Zirconium at the scandium position (Zr_Sc) in yttrium scandium indium selenide YSc2In3Se6 (C2/m) was studied in r2SCAN+rVV10 with HSE06 band edges, where its E(0/+) - E_VBM equals 0.30 eV and its E_CBM - E(0/+) equals 0.43 eV. Within RPA+ on HSE06's orbitals, sodium interstitial migration in hexagonal La2O3 (singly positive) (remark: this method missed its lab check) is found to have a migration energy barrier E_m within the (0 0 1) plane of 1.73 eV.